{"formula": "rhombohedral RbLuSe2 (10-11)/tetragonal CuGaSe2 (110) heterostructure, lattice match 2", "xc": "r²SCAN+rVV10 with HSE06 band edges", "valence band lineup (RbLuSe2 measured from CuGaSe2) [eV]": -0.212, "conduction band lineup (RbLuSe2 measured from CuGaSe2) [eV]": 1.08}
{"formula": "hexagonal Ti (10-10) on monoclinic CaGa4O7 (100)", "xc": "r²SCAN+rVV10", "shortest nearest-neighbor distance across the interface [Å]": 1.95, "interfacial dipole shift [eV]": -0.221}
{"formula": "P-6m2 LiPd(10-11) on Fm-3m Cu(110), fit 3", "xc": "r²SCAN+rVV10", "work per unit area to separate the interface into two free surfaces [J/m^2]": 2.57, "shortest nearest-neighbor distance across the interface [Å]": 2.38, "ΔΦ (LiPd relative to Cu) [eV]": -0.868}
{"formula": "L21 Cu2HfAl", "case": "(331) facet", "xc": "DFT (r2SCAN)", "surface energy σ [J/m^2]": 2.01}